{"compound": "Ru2Ge", "space_group": "Immm", "method": "LDA", "density of states within about 0.4 eV of the Fermi energy [states/eV per atom]": 0.971, "highest zone-center phonon frequency of the computed cell [cm^-1]": 281.6}
{"compound": "monoclinic cesium gold fluoride (CsAuF5)", "space_group": "C2/m, #12", "method": "HSE06", "E_f [eV/atom]": -1.6}
{"compound": "rhombohedral HgPb3STe3", "space_group": "R3m, #160", "method": "HSE06", "calculated smallest direct gap [eV]": 1.369}
{"compound": "tetragonal Au2SbCuIn2", "space_group": "P-4m2, #115", "method": "HSE06", "minimum optical phonon frequency ω_min at the Γ point (imaginary modes negative) [cm^-1]": 33.00}
{"compound": "KCl2", "space_group": "C2/m", "method": "BEEF-vdW", "calculated smallest direct gap [eV]": 2.529}
{"compound": "tetragonal gold arsenide (AuAs)", "space_group": "P4/nmm, #129", "system": "same cell size and shape as InAs", "method": "LDA", "calculated E_gap [eV]": 0.0}
{"compound": "Ba2N2H", "space_group": "C2/c", "method": "r2SCAN", "remark": "without LO-TO splitting", "highest Γ-point phonon frequency [cm^-1]": 1309}
{"compound": "tetragonal Sc-Ru-Fe compound Sc2RuFe", "space_group": "P4/mmm, #123", "method": "PET-OMat-S (machine-learned potential)", "minimum optical phonon frequency ω_min at the Γ point (imaginary modes negative) [cm^-1]": 136.6}
{"compound": "orthorhombic radium barium oxide (Ra3BaO4)", "space_group": "Cmmm, #65", "method": "HISS+SOC", "remark": "without LO-TO splitting", "highest Γ-point phonon frequency [cm^-1]": 400}
{"compound": "hexagonal potassium yttrium oxide (KYO2)", "space_group": "P63/mmc, #194", "method": "r2SCAN+D3(BJ)-ATM", "atomic volume [A^3/atom]": 16}
{"compound": "rhombohedral tin germanide (SnGe3)", "space_group": "R-3m, #166", "system": "+3% [11-20] uniaxial strain", "method": "AM05", "density of states within about 0.2 eV of the Fermi energy [states/eV per atom]": 0.069, "total energy per atom referenced to zero strain [meV atom⁻¹]": 6.243, "uniaxial stress (tension positive) [GPa]": 2.563}
{"compound": "triclinic ZnPbSn2P3Sb", "space_group": "P1, #1", "system": "ε_biax = +1% in the (100) plane", "method": "SOGGA11-X", "calculated smallest direct gap [eV]": 2.556}